Computed values

HISS predicts that an O vacancy with added 2 F near the interface of amorphous SiO2 on amorphous InGaZnO4 (0.3 Å into the amorphous SiO2 from interface 1) (remark: one site in one model; the same calculation in HSE06 missed its lab check) has a transition level above valence band of amorphous InGaZnO4 (+2/+1) of 0.40 eV and a transition level above valence band of amorphous InGaZnO4 (+1/0) of 1.20 eV.
TASK predicts that interstitial O near the a-Al2O3/a-InGaZnO4 interface (5.3 Å into the amorphous InGaZnO4 from interface 2, bonded to 1 Ga + 1 O + 1 Zn at charge +2, bonded to 1 Ga + 2 In at charge -2) (remark: one site in one model; a metastable level in HSE06; the glass itself may hold the carrier; not converged with the cell's size; its depth differs with its charge; the same calculation in HSE06 missed its lab check) has a transition level above valence band of amorphous InGaZnO4 (-1/-2) of 0.54 eV.
HSE predicts that near-interface oxygen vacancy in a-HfO2/a-InGaZnO4 (6.5 Å into the amorphous InGaZnO4 from interface 2, at a site bonded to 1 Ga + 1 In + 1 Zn) (remark: one site in one model; one charge is only metastable; the glass itself may hold the carrier; a nearby site is lower; a lower state of another sort isn't counted; a lower structure may be missing; this method missed its lab check) has a transition level above valence band of amorphous InGaZnO4 (+2/+1) of 2.69 eV, a transition level below conduction band of amorphous InGaZnO4 (+2/+1) of -0.07 eV, a transition level above valence band of amorphous HfO2 (+2/+1) of 2.13 eV and a transition level below conduction band of amorphous HfO2 (+2/+1) of 3.42 eV.